Crystal; Symmetry; Case; Theory; Remark; Result; expt.
Cd₂TeSSe₄; C2/m; superlattice with a 1 + 1 repeat; hybrid DFT (HSE06); doubtful: it includes the strain energy of another functional's geometry; formation energy -0.11 eV atom⁻¹; -
CaSn₂S₃; P3̄m1; -; DFT (r2SCAN); -; electron band mass 0.24 m_0; -
CVMo; P-3m1; 2 + 2 superlattice; v2-sregTM; -; theoretical bandgap energy 0.00 eV; CVMo (hexagonal): band gap = 0 eV (a metal, no gap)
MgTaPtAu; P4/mmm; superlattice with a 2 + 2 repeat; DFT (PBEsol); -; formation energy -0.51 eV atom⁻¹; -
BaSrAu₂As₂; P3̄m1; superlattice with a 1 + 1 repeat; DFT (PBEsol); -; incompressibility 62 GPa; -
ScSbIn₂O₆; R3; superlattice with a 1 + 1 repeat; hybrid DFT (HSE06); -; cell volume per atom 13.1 Å^3/atom; -
GeIBr; P3̄m1; superlattice with a 2 + 2 repeat; r²SCAN+rVV10; -; theoretical bandgap energy 2.38 eV; -
SrO4; P2/m; -; SCAN+rVV10; doubtful: it includes the strain energy of another functional's geometry; formation energy -1.08 eV atom⁻¹; -
TiGaRuIr; P3m1; superlattice with a 3 + 3 repeat; DFT (r2SCAN); -; electronic DOS in a window of about ±0.4 eV centered on the Fermi energy 0.347 states/eV per atom; -
Sc₄Ir₂CoNi; R3̄m; superlattice with a 1 + 1 repeat; DFT (LDA); doubtful: it includes the strain energy of another functional's geometry; formation energy -0.79 eV atom⁻¹; -
LaAlTeSe; P1; superlattice with a 2 + 2 repeat; PET-OMAD-S (machine-learned potential); -; cell volume per atom 26.3 Å^3/atom; -
LiLuPdSi; F4̄3m; -; DFT (PBEsol); -; "harmonic average of the effective mass of holes over crystal directions 0.257 m_0; isotropic shear modulus μ (Hill approximation) 50.18 GPa; Young's modulus (Voigt–Reuss–Hill average) 130.8 GPa; single-crystal elastic constant C11 152.5 GPa; single-crystal elastic constant C12 89.51 GPa; single-crystal elastic constant C44 68.54 GPa"; -
TiNi₅; Cmmm; -; DFT (PBEsol); -; cell volume per atom 11.0 Å^3/atom; -
PbFCl-type lanthanum fluorosulfide; -; -; DFT (PBEsol); -; formation energy -3.16 eV atom⁻¹; -
La₂Ni₄InPb; Pmm2; superlattice with a 1 + 1 repeat; WC; -; electronic DOS in a window of about ±0.4 eV centered on the Fermi energy 0.730 states/eV per atom; -
Sc₄SbAsS₂; R3̄m; superlattice with a 1 + 1 repeat; DFT (PBEsol); -; cell volume per atom 19.4 Å^3/atom; -
zinc cyanamide (ZnCN₂); R3̄m; -; DFT (r2SCAN); doubtful; harmonic average of the effective mass of holes over crystal directions 0.875 m_0; -
NaTbSe₂; R3̄m; -; WC; -; maximum local spin moment 5.875 μB; -
Ca₂Mn₂SbAsH₂; P2₁/m; superlattice with a 2 + 2 repeat; DFT (r2SCAN); "not the ground state; doubtful: it includes the strain energy of another functional's geometry"; formation energy -0.57 eV atom⁻¹; -
Y2SnGe; C2/m; 2 + 2 superlattice; DFT (r2SCAN); -; formation energy -0.92 eV atom⁻¹; -
Pd2In3; P-3m1; -; DFT (PBEsol); -; cell volume per atom 19.6 Å^3/atom; -
CsRbCaMgSb₂; Pmm2; superlattice with a 1 + 1 repeat; revTPSS; -; formation energy -0.73 eV atom⁻¹; -
Pb₃NBi; P6₃/mmc; -; DFT (PBEsol); -; formation energy 0.21 eV atom⁻¹; -
FrCsPtH2; I4mm; 3 + 3 superlattice; PET-MAD-S 1.6+D3(BJ) (machine-learned potential); -; cell volume per atom 26.4 Å^3/atom; -